| Formula | Space group | Case | Functional | Remark | Result |
|---|---|---|---|---|---|
| Ti4MoN3 | P63/mmc | - | GFN1-xTB (tight binding) | - | incompressibility 189 GPa |
| Ba3ZrTi2O9 | P4mm | +1% uniaxial strain along [001] | r2SCAN meta-GGA | - | unit-cell edge length a 4.070 Å; c-axis length 12.31 Å; mass per unit volume 6.048 g/cm3; mean NN distance 2.155 Å |
| Mg₂Cd₄S₃Se₃ | P3m1 | - | BLYP | doubtful: it includes the strain energy of another functional's geometry | ΔEf -0.93 eV per atom |
| PbSrTi2O6 | P4mm | +1.5% uniaxial strain along [110] | PET-OMAD-S+D3(BJ) (machine-learned potential) | - | strain energy 2.119 meV per atom; axial stress under uniaxial loading (tensile positive) 3.820 GPa |